Bi2NbHf3P2 (space group P3m1, #156) by PET-OMAD-S (machine-learned potential) -> softest optical mode frequency at q = 0 (negative if unstable) 68.09 cm-1
V2Ta3CN4 (space group P-6m2, #187) by PBEsol+SOC -> electronic DOS in a window of about ±0.2 eV centered on the Fermi energy 0.423 states/eV per atom
ThMgLi2Te4 (space group P2/m, #10) by PET-OMat-S (machine-learned potential) -> bulk modulus B0 30 GPa
Al3PBi2 (space group P3m1, #156), on the lattice of Al3PSb2 by HSE06 -> theoretical lowest direct bandgap 0.263 eV
ZnHg5S5Te (space group Cm, #8) by r2SCAN -> softest optical mode frequency at q = 0 (negative if unstable) -67.52 cm-1
Ga8InCd3 (space group P-4m2, #115) by r2SCAN -> electronic DOS in a window of about ±0.4 eV centered on the Fermi energy 0.362 states/eV per atom, highest Γ-point phonon frequency of the simulation cell 216.2 cm-1
Al2S2Te (space group C2/m, #12) by rVV10 -> mean atomic volume 25 Å³ per atom
SnSrF6 (space group R-3m, #166) by RPA@r²SCAN -> formation energy from the elements -3.2 eV atom⁻¹
AlGaInBAs4 (space group I-4, #82) by PBEsol -> theoretical band gap 0.9 eV
Fe2Pb2OS2F2 (space group I4/mmm, #139), -2% biaxial strain in the (001) plane by PBEsol -> mean atomic volume 15 Å³ per atom
ordered Cd0.5Mg0.5Te (space group Pmm2, #25) by HSE06 -> theoretical band gap 2.3 eV
SnC4Si (space group P1) by HSE06 (remark: doubtful: the cells may differ in a second way, such as a distortion that only some of them made, so their differences needn't come from the stated change) -> theoretical band gap 0.0 eV